Compound  Symmetry  System  Method  Remark  Result
GaAl2N3  Immm  -  LDA  -  harmonic mean of the directional hole effective masses 0.686 m_e
LiH2OCl  Cmcm  +1.5% biaxial strain parallel to (100), zero out-of-plane strain  PBE+D3  doubtful  harmonic mean of the directional hole effective masses 1.773 m_e
Mo2TeS3  Cm  -  optB88-vdW  -  harmonic mean of the directional hole effective masses 0.939 m_e
ordered Al0.75In0.25N  Pm-3m  under 9 GPa pressure  LDA  doubtful  harmonic mean of the directional hole effective masses 0.403 m_e
ordered Mg0.75Zn0.25O  C2/m  -1.2% (001) biaxial strain  vdW-DF-C09  doubtful  harmonic mean of the directional hole effective masses 1.221 m_e
Cd2ZnF6  Immm  under 3 GPa pressure  GGA-PBE  doubtful  harmonic mean of the directional hole effective masses 3.217 m_e
PdTe2  -  nanosheet, in-plane strain: +2%, biaxial  GGA-PBEsol  -  harmonic mean of the directional hole effective masses 0.971 m_e; elastic strain energy 6.215 meV/atom; mean in-plane stress (σxx + σyy)/2 (negative in compression) 0.786 N/m
Al6PAs2Sb3  Pm  -  GGA-PBE  -  harmonic mean of the directional hole effective masses 0.229 m_e
ordered Ba0.5Ca0.5Mg2Bi2  P2/m  -  GGA-PBE  -  harmonic mean of the directional hole effective masses 0.104 m_e
MgCdZnSe3  P3m1  -  WC  -  harmonic mean of the directional hole effective masses 0.293 m_e
TiSiO4  F-43m  -  WC  doubtful  harmonic mean of the directional hole effective masses 1.650 m_e
SnPbZr2O6  Pmm2  [010] axis strained uniaxially by +0.75%  GGA-PBE  -  harmonic mean of the directional hole effective masses 0.600 m_e; elastic strain energy 0.338 meV/atom; axial stress under uniaxial loading (tensile positive) 1.043 GPa